Simulation summary

formula, symmetry, case, functional, remark, result
cubic AlRh, Pm-3m, "freestanding 1.8 nm (111) film, thickness 21 atomic layers, two Al-terminated surfaces, T = 300 K, I ∥ [10-1], resolved by atomic-sphere weights", r2SCAN, -, "share of the ballistic conductance (layer 1 from the top, Al) 3.1 %; share of the ballistic conductance (layer 2 from the top, Rh) 12.8 %; share of the ballistic conductance (layer 3 from the top, Al) 1.5 %; share of the ballistic conductance (layer 4 from the top, Rh) 7.6 %; share of the ballistic conductance (layer 5 from the top, Al) 0.7 %; share of the ballistic conductance (layer 6 from the top, Rh) 8.0 %"
Si(100) 2×1 with both atoms of every dimer bearing one F, -, "etch step (*Si)2SiF2 + F(g) → (*Si)SiF3 + *Si• (F• breaking the Si-Si back bond; once the site has reacted with 1 F2), 1.18 nm² surface cell", r²SCAN+rVV10, its electronic state is in doubt, length of the new Si-F bond in the product 1.58 Å
dissociation of adsorbed IrI2 into adsorbed IrI and I on Ir(111), -, -, optB88-vdW//rev-vdW-DF2, this method puts whole depositions too far uphill, reaction energy (each species adsorbed separately) -0.11 eV
interstitial O at the coincidence interface of B20 CoSi(001) with two sheets of graphene, -, "one solute atom per 0.77 nm², matched at 4:15 surface cells, rotated by 15°, graphene strained by 0.8% and -3%", rev-vdW-DF2, "the same calculation in r2SCAN missed its lab check; an idealized interface, with no sites tried inside the graphene; the interface was relaxed in a higher electronic state", Rice-Wang change in the work of separation per solute atom (negative if embrittling) (solute on the graphene fracture surface) 3.56 eV
4H-CSi, P63mc, "Ca-for-C substitution (Ca_C), 4H polytype, hexagonal (h) C site, charge -1, 1 unpaired electron, Ca relaxed off the site, no free-carrier scattering, 1e20 defects/cm³, averaged over directions", r²SCAN + T-matrix and Boltzmann transport, "this method missed its lab check on dopants that give free carriers; the defect's scattering is probably a little low; leaves out scattering by the defect's spin or reorientation; rough, as an atom is too loosely held to be harmonic; its structure depends on the supercell's size", lattice thermal conductivity at 300 K (with only the defect's force-constant change) 175 W/(m K)
polar Pca2₁ phase of Hf0.5Zr0.5O2 with 18.8 cat.% Bi and compensating vacancies on 4.69% of O sites, -, "fully relaxed, one Hf13Zr13Bi6O61 special quasirandom structure (SQS), single-domain, x_1 along the long axis and x_3 along P, with P referenced to fluorite", r²SCAN+rVV10, not checked against measurements, piezoelectric constant e33 -0.15 C/m²; piezoelectric constant e31 -0.66 C/m²; piezoelectric constant e32 -1.58 C/m²; piezoelectric constant e15 -0.07 C/m²; piezoelectric constant e24 0.62 C/m²
AlN, -, W-for-Al substitution (W_Al), G₀W₀@r²SCAN + r²SCAN relaxation energies, "spin-orbit coupling matters here, and is left out; less sure for a partly filled d or f shell; an unsure finite-size correction; the host's gap may be too narrow; not converged with the cell's size; not checked against measurements", transition level above valence band (+3/+2) 1.93 eV
aqueous [Sn(H2PO4)(OH)3(H2O)2], -, "octahedral, singlet, ligand bound by 1 phosphoryl O, protonated at phosphoryl O ×2; ligand, in any protonation state: phosphate", B3LYP-D4/C-PCM with no outer waters, -, bond length from Sn to the ligand's phosphoryl O 2.089 Å; shortest bond length from Sn to hydroxide 1.996 Å; longest bond length from Sn to hydroxide 2.041 Å; shortest bond length from Sn to water 2.229 Å; longest bond length from Sn to water 2.239 Å
"initially bare RuAl(110), after adsorbing 1.0 Br per nm²", -, "reaction Br(g) → Br(surface), 1.00 nm² cell", r²SCAN+rVV10, this method missed its lab check; r2SCAN+rVV10's magnetism here may be an artefact, mean reaction energy (from zero up to this coverage) -3.52 eV
Cu at the Σ9 (221)[1-10] symmetric tilt grain boundary in bcc Mo, -, one solute atom per 0.89 nm², r2SCAN, only its sign was checked against measurements, Rice-Wang change in the work of separation per solute atom (negative if embrittling) (solute at its most stable site on either fracture surface) -0.06 eV; change in the work of separation per area (solute at its most stable site on either fracture surface) -0.01 J/m²
single Cr atom on freestanding 1T-ZrS2 monolayer with one S vacancy in the top S layer, -, -, rev-vdW-DF2 on r²SCAN+rVV10 geometries, not checked against measurements, barrier to pass through the sheet from where it lands (from above) 2.53 eV; barrier to pass through the sheet from where it lands (from below) 2.39 eV
isolated neutral Cu–Mo diatomic system, -, "pair energy minus the sum of the isolated-atom energies, lowest state found", scalar-relativistic LDA, not checked against measurements, interaction energy (0.3 Å apart) 7804.7 eV; interaction energy (0.35 Å apart) 5242.9 eV; interaction energy (0.4 Å apart) 3636.1 eV; interaction energy (0.45 Å apart) 2587.8 eV; interaction energy (0.5 Å apart) 1898.1 eV; interaction energy (0.6 Å apart) 1026.7 eV
"adsorbed Au 6-mer on O-modified Ru(0001) (2×2 adlayer, θ = 1/4, hcp threefold sites)", -, "most favorable adsorption geometry found, cluster unreacted with the surface", PBEsol, "the same calculation in r2SCAN+rVV10 missed its lab check; a larger cell may hold a lower, longer shape", binding energy per atom against isolated adatoms (positive if bound) 0.22 eV; energy to detach one atom as an isolated adatom 0.27 eV; energy per atom relative to the bulk metal 0.38 eV; binding energy per atom against free atoms (positive if bound) 3.36 eV; energy to split into adsorbed clusters of 4 and 2 atoms 0.42 eV; energy to split into adsorbed clusters of 3 and 3 atoms 0.44 eV
bare Rh(111), -, "surface Rh atom (bonded to H and 9 Rh, and to C of the adsorbate; 0.1 Å above the adsorbate-free surface's top heavy atom) beside reacted AlMe2Cl (split into CH3AlCl (on Rh) and CH3 (on Rh)), coverage 1.01 per nm²", r²SCAN+rVV10, other products may be lower, bond length Rh-H 1.83 Å; shortest bond length Rh-Rh 2.63 Å; longest bond length Rh-Rh 2.74 Å; bond length Rh-C (to the adsorbate) 2.31 Å
HfH3⁻ + SH channel of dissociative attachment to HfH3(SH) in the gas phase, -, -, PBE0-D3(BJ)//ωB97X-D3(BJ), not checked against measurements; a ground state's spin is unsure, thermochemical threshold energy at 0 K 3.77 eV
Cu, Fm-3m, Co on Cu's site at the top of the slip by 1/2[1-10] on (110), r2SCAN, -, Bader charge of Co (on the site nearest the fault plane) 0.19 e; distance from Co to its nearest atom (on the site nearest the fault plane) 2.343 Å; Bader charge of Co (far from the fault) 0.19 e; distance from Co to its nearest atom (far from the fault) 2.53 Å; relaxation volume (far from the fault) 0.5 Å³
fluorine incorporated in place of oxygen in a low-density amorphous InGaZnO4 network (mass density 5.24 g/cm³), -, "charge -1, as a fluoride ion, with two electrons trapped near it, with F bonded to Ga at 1.88 Å, Zn at 2.04 Å", r2SCAN, a learned potential made the glass; in a larger cell the conduction band may take its electrons, "highest harmonic wavenumber of the defect's atoms, with the host held 426 cm-1; Bader charge of that F -0.79 e"
net ALD reaction WCl6(g) + 7/2 SiH3N(CH3)2(g) → WSi2(s) + 7/2 H2(g) + 7/2 HN(CH3)2(g) + 3/2 SiCl4(g), -, -, r²SCAN+rVV10//rev-vdW-DF2, "this method missed its lab check, putting depositions too far uphill", electronic reaction energy -4.28 eV; reaction free energy with each gas at 1 bar (200 °C) -6.29 eV; reaction free energy with each gas at 1 bar (300 °C) -6.72 eV; reaction free energy with each gas at 1 bar (400 °C) -7.15 eV
"fluorinated monoclinic HfO2(-111), with 18.3 F per nm²", -, "surface F atom (bonded to Hf; 0.5 Å below the adsorbate-free surface's top heavy atom) beside intact adsorbed hexafluoroacetylacetone (enol), coverage 0.76 per nm²", PBEsol ΔSCF on r²SCAN+rVV10 geometries, "its lab check passed, but had no case like this; the surface is metastable, as it has a lower form; a bond of the surface opens", "core-level F 1s binding energy (from the vacuum level of the adsorbate-free surface, calibrated to one measured line) 691.10 eV"
ZrO2 on SiO2 (both amorphous), -, O atom (bonded to 2 Si at 1.63 Å with an angle of 130°; 5.9 Å into the amorphous SiO2 from the interface) in a stack, HSE06, one small model of the interface, intrinsic-atomic-orbital (IAO) charge of O (ground state) -0.91 e
H at an interstitial site in amorphous In-Ga-Zn oxide (In:Ga:Zn = 1:3:2 at. ratio), -, mean over samples, DD-PBE0 + transition-state theory with r²SCAN prefactors, "a learned potential made the glass; the activation energy is too high, to judge by measurements", "log10 of the defect's diffusivity in cm²/s (at 100 °C, Fermi level at the conduction band minimum, with trapping at charge -1) -23.3; log10 of the defect's diffusivity in cm²/s (at 200 °C, Fermi level at the conduction band minimum, with trapping at charge -1) -18.6; log10 of the defect's diffusivity in cm²/s (at 300 °C, Fermi level at the conduction band minimum, with trapping at charge -1) -15.5; log10 of the defect's diffusivity in cm²/s (at 400 °C, Fermi level at the conduction band minimum, with trapping at charge -1) -13.4"
"SrTiO3 (perovskite, 8 f.u. cell, 4 Y in place of Sr, 4 Al in place of Ti)", -, "single stress-free SQS cell, P1, axes a_pc ≤ b_pc ≤ c_pc", PBEsol, not checked against measurements; omits the quantum motion that keeps real SrTiO3 non-polar; includes local shifts around the defects, mean polar displacement of Ti along a 0.007 Å; mean polar displacement of Ti along b 0.005 Å; mean polar displacement of Ti along c 0.015 Å
a-Si3N4 with an areal density of 4.3 per nm² for NH2 and 4.3 per nm² for NH, -, "reaction NH2* + OctSH → C8H17S* + NH3 (OctSH = 1-octanethiol), 2.33 nm² slab cell, gas phase at 10 Pa", transition-state theory on rev-vdW-DF2//r²SCAN+rVV10, this method missed its lab check on sticking probabilities; its edge-sharing tetrahedra may be unusually reactive; one patch of a glass that a learned potential made; the slab has a lower form, Arrhenius activation energy of the reaction from the adsorbed state (250 °C) 1.09 eV; log10 of the rate constant of the reaction from the adsorbed state in s⁻¹ (250 °C) 1.4; log10 of the reverse rate constant in s⁻¹ (250 °C) 1.4; log10 of the reaction probability per collision (250 °C) -9.6
monoclinic HfO4Zr, Pc, "N interstitial (N_i), polar orthorhombic phase, Hf and Zr in alternate (001) planes, charge 0, spin 1/2, about C1 symmetry, nucleus: O with 2 Zr at 2.01 to 2.22 Å and 1 Hf at 2.14 Å, 2.53 Å from the atom with the most spin", DD-PBE0 on HSE06 geometries, "the sign means little, as η is near 1", quadrupole coupling eQVzz/h of ¹⁷O 1.57 MHz